Simulation summary

beryllium tin oxide (Be12Sn2O15) in P3m1, trigonal by DFT-r2SCAN => formation energy -2.67 eV atom⁻¹
PbLa2Te4 in I-42d by DFT-r2SCAN => formation energy -1.45 eV atom⁻¹
technetium osmium carbide (Tc2Os3C) in P-6m2, hexagonal by DFT-r2SCAN => formation energy -0.04 eV atom⁻¹
copper indium aluminum oxide (Cu3In2AlO6) in P6_3/mcm, hexagonal by r2SCAN+U => formation energy -1.71 eV atom⁻¹
ZnGeN2 (zinc germanium nitride) in Pmc2_1, orthorhombic by DFT-r2SCAN => formation energy -0.29 eV atom⁻¹
InSn3 intermetallic in Pm-3m, cubic by r2SCAN+rVV10 => formation energy 0.14 eV atom⁻¹
calcium lanthanum rhodium oxide (CaLa3Rh4O14) in Pmma, orthorhombic by DFT-r2SCAN => formation energy -2.11 eV atom⁻¹
CdSeS in P2_13, cubic by r2SCAN+rVV10 => formation energy -0.47 eV atom⁻¹
MgGe2Si2Se2 in R-3m, rhombohedral by HSE06+D3 => formation energy -0.52 eV atom⁻¹
V4WB2P2 in Cmce, orthorhombic by DFT-PBEsol => formation energy -0.71 eV atom⁻¹
rhombohedral bismuth(III) telluride in R-3m, rhombohedral by rev-vdW-DF2 => formation energy -0.22 eV atom⁻¹; vs measured: formation enthalpy = -77.4 kJ/mol (298 K)
thallium indium fluoride (TlInF6) in R-3, rhombohedral by DFT-r2SCAN => formation energy -2.38 eV atom⁻¹
Sr3Mg6Si5 in P63/m by DFT-r2SCAN => formation energy -0.31 eV atom⁻¹
LiCuAsP3 in P21 by r2SCAN+rVV10 => formation energy -0.27 eV atom⁻¹
CaCN2 (calcium cyanamide) in R-3m, rhombohedral by r2SCANh => formation energy -1.02 eV atom⁻¹; vs measured: formation enthalpy = -350.6 kJ/mol (F5_1, 298 K)
Sr3Ta2O8 in C2/c by DFT-HSE06 => formation energy -3.07 eV atom⁻¹